Simulation summary

Fr2Li3I2Br3 (C2/m) was studied in r²SCAN, where its average I nearest-neighbor distance equals 2.764 Å and its average Br nearest-neighbor distance equals 2.487 Å.
Hf2Cl4I3Br (P1) was studied in HSE06+D3, where its average I nearest-neighbor distance equals 2.674 Å.